{"formula": "S diffusion along the Σ11 (113)[1-10] symmetric tilt grain boundary in fcc Au", "xc": "PBEsol", "remark": "the same calculation in r2SCAN missed its lab check", "segregation energy from its most stable site in bulk Au (negative if bound) [eV]": -0.33}